pristine NiSi(010) in the Pnma setting with b as the smallest lattice parameter, surface Ni atom (bonded to 4 Si, and to Cl and Ta of the adsorbate; 0.4 Å above the adsorbate-free surface's top heavy atom) beside reacted TaCl5 (split into Cl3Ta (on Ni and Si) and 2 × Cl (on Si)), coverage 0.89 × 10¹⁴ cm⁻² by PBEsol ΔSCF on r²SCAN+rVV10 geometries (remark: its lab check passed, but had no case like this; the thin slab distorts; the surface is metastable, as it has a lower form; its calibration, in a metal, may not carry over; other products may be lower) → Ni 2p3/2 binding energy (referenced to the Fermi level, calibrated to one measured line) 852.92 eV
clean (110)-oriented NiAl surface, surface Ni atom (bonded to H, 6 Al and 4 Ni, and to Si of the adsorbate; level with the adsorbate-free surface's top heavy atom) beside reacted SiH3Cl (split into SiH3 (on Ni) and Cl (on Al and Ni)), coverage 1.08 × 10¹⁴ cm⁻² by PBEsol ΔSCF on r²SCAN+rVV10 geometries (remark: its lab check passed, but had no case like this; other products may be lower) → Ni 2p3/2 binding energy (referenced to the Fermi level, calibrated to one measured line) 853.08 eV, binding energy offset of the nickel 2p3/2 photoemission peak from the substrate's own peak 0.21 eV